bare RuAl(110), ordered monolayer of the alkyne C20H38 (R-C≡CH → RCC* + ½ H2, R = octadecyl), 3.99 molecules per nm², 1 per cell by rev-vdW-DF2 (remark: this kind of calculation missed its lab check; r2SCAN+rVV10's magnetism here may be an artefact; such tilts were far too large) -> angle between the chain axis and the surface normal 46 °
uncovered (110) surface of TiO$_{2}$ with the rutile structure, ordered monolayer of the carboxylic acid C8H8O2 (R-COOH → RCOO* + H*, R = benzyl, H* on a surface anion), 2.61 molecules per square nanometre, with 1 in the computational cell by rev-vdW-DF2 (remark: this kind of calculation missed its lab check; sensitive to the slab's thickness; such tilts were far too large) -> angle between the chain axis and the surface normal 74 °
clean W(110), ordered monolayer of the phosphonic acid C18H39O3P (R-PO(OH)2 → RPO3H* + ½ H2, R = octadecyl), 4.72 molecules per square nanometre, with 1 in the computational cell by rev-vdW-DF2 (remark: this kind of calculation missed its lab check; such tilts were far too large) -> angle between the chain axis and the surface normal 34 °
bare WC(0001), ending in W, ordered monolayer of the phosphonic acid C18H39O3P (R-PO(OH)2 → RPO3H* + ½ H2, R = octadecyl), 3.42 molecules per square nanometre, with 1 in the computational cell by rev-vdW-DF2 (remark: this kind of calculation missed its lab check; such tilts were far too large) -> angle between the chain axis and the surface normal 52 °
bare Ru(0001), ordered monolayer of the phosphonic acid C6H6F9O3P (R-PO(OH)2 → RPO3H* + ½ H2, R = 1H,1H,2H,2H-perfluorohexyl), 2.27 molecules per nm², 1 per cell by rev-vdW-DF2 (remark: this kind of calculation missed its lab check; such tilts were far too large) -> angle between the chain axis and the surface normal 63 °
bare m-HfO$_{2}$(001) surface, ordered monolayer of the thiol C6HF5S (R-SH → RS* + H*, R = pentafluorophenyl, H* on a surface anion), 1.9 molecules per square nanometre, with 1 in the computational cell by rev-vdW-DF2 (remark: this kind of calculation missed its lab check; such tilts were far too large; the reference surface relaxed to a lower form) -> angle between the chain axis and the surface normal 60 °
clean Al(111), ordered monolayer of the phosphonic acid C18H39O3P (R-PO(OH)2 → RPO3H* + ½ H2, R = octadecyl), 4.84 molecules per square nanometre, with 1 in the computational cell by rev-vdW-DF2 (remark: this kind of calculation missed its lab check; such tilts were far too large) -> angle between the chain axis and the surface normal 35 °
clean TiN(100), ordered monolayer of the thiol C6H5F9S (R-SH → RS* + ½ H2, R = 1H,1H,2H,2H-perfluorohexyl), 2.8 molecules per square nanometre, with 1 in the computational cell by rev-vdW-DF2 (remark: this kind of calculation missed its lab check; such tilts were far too large) -> angle between the chain axis and the surface normal 52 °
clean Ti(0001), ordered monolayer of the phosphonic acid C4H11O3P (R-PO(OH)2 → RPO3H* + ½ H2, R = butyl), 4.49 molecules per square nanometre, with 1 in the computational cell by rev-vdW-DF2 (remark: this kind of calculation missed its lab check; r2SCAN+rVV10's magnetism here may be an artefact; such tilts were far too large; without spin, though the layer may be magnetic) -> angle between the chain axis and the surface normal 23 °
clean Co(0001), ordered monolayer of the phosphonic acid C6H6F9O3P (R-PO(OH)2 → RPO3H* + ½ H2, R = 1H,1H,2H,2H-perfluorohexyl), 3.17 molecules per square nanometre, with 1 in the computational cell by rev-vdW-DF2 (remark: this kind of calculation missed its lab check; such tilts were far too large) -> angle between the chain axis and the surface normal 48 °
clean Pt(111), ordered monolayer of the alkyne C8H6 (R-C≡CH → RCC* + ½ H2, R = phenyl), 3.75 molecules per square nanometre, with 1 in the computational cell by rev-vdW-DF2 (remark: this kind of calculation missed its lab check; such tilts were far too large) -> angle between the chain axis and the surface normal 22 °
bare Ag(111), ordered monolayer of the carboxylic acid C12H24O2 (R-COOH → RCOO* + ½ H2, R = undecyl), 4.63 molecules per nm², 1 per cell by rev-vdW-DF2 (remark: this kind of calculation missed its lab check; such tilts were far too large) -> angle between the chain axis and the surface normal 37 °
bare tetragonal SrTiO3(001), SrO-ended, ordered monolayer of the thiol C8H18S (R-SH → RS* + H*, R = octyl, H* on a surface anion), 3.3 molecules per square nanometre, with 1 in the computational cell by rev-vdW-DF2 (remark: this kind of calculation missed its lab check; such tilts were far too large) -> angle between the chain axis and the surface normal 54 °